DFT results

Crystal & Symmetry & Theory & Result \\
\hline
Cr$_2$V$_4$Si$_3$C$_3$ & C2/c & DFT-r2SCAN & Bader partial charge averaged over V sites 1.25 e; Bader partial charge averaged over Cr sites 0.92 e; Bader partial charge averaged over Si sites -0.66 e; Bader partial charge averaged over C sites -1.63 e \\
LiH$_2$F$_3$ & Pnma & r²SCAN+rVV10 & Bader partial charge averaged over Li sites 0.92 e; Bader partial charge averaged over H sites 0.75 e; Bader partial charge averaged over F sites -0.81 e \\
PuYRbCl$_6$ & P$\bar{3}$1c & r²SCAN+U & Bader partial charge averaged over Rb sites 0.90 e; Bader partial charge averaged over Y sites 2.16 e; Bader partial charge averaged over Pu sites 1.62 e; Bader partial charge averaged over Cl sites -0.78 e \\
L11 PdPt & R-3m & DFT-r2SCAN & Bader partial charge averaged over Pd sites 0.10 e; Bader partial charge averaged over Pt sites -0.10 e \\